Computed values

According to HSE06, a (0001)-oriented surface of V-Mo compound VMo6 in R-3m, rhombohedral (slab thickness = 12.6 Å) has an E_vac − E_F of 3.91 eV.